Simulation summary

formula & symmetry & functional & shear modulus [GPa] & Young's modulus [GPa] \\
\hline
PbSiTe3 & P-31m & r2SCAN+rVV10 & 5 & 14 \\
β-dicobalt diphosphate & - & r2SCAN+U+rVV10 & 60 & 159 \\